DFT results

Compound & System & Theory & Remark & Result \\
\hline
O vacancy–NH complex near the amorphous SiO₂/amorphous InGaZnO₄ interface (model 2) & 2.3 Å from interface 1 on the amorphous InGaZnO₄ side & HISS & one site in one model; a metastable level in HSE06; the passivant doesn't stay bonded at the defect; includes a wider rearrangement of the stack; the same calculation in HSE06 missed its lab check & E_t − E_v (+1/0), a-InGaZnO₄ 1.42 eV \\
vacant O site near the boundary between non-crystalline HfO₂ and non-crystalline InGaZnO₄ & mixed Ga/In/Zn coordination (1/2/1), 6.4 Å inside a-InGaZnO₄ from interface 1 & DFT-r2SCAN & one site in one model; one charge is only metastable; the glass itself may hold the carrier; the defect moves or rebonds away from this site; not converged with the cell's size; a lower structure may be missing; the same calculation in HSE06 missed its lab check & E_t − E_v (+2/0), a-InGaZnO₄ 2.38 eV \\
near-interface N_O plus F in an a-Al₂O₃/a-InGaZnO₄ stack & 6.5 Å from interface 1 on the amorphous InGaZnO₄ side & TASK & one site in one model; a metastable level in HSE06; the same calculation in HSE06 missed its lab check & E_t − E_v (-1/-2), a-InGaZnO₄ 1.03 eV \\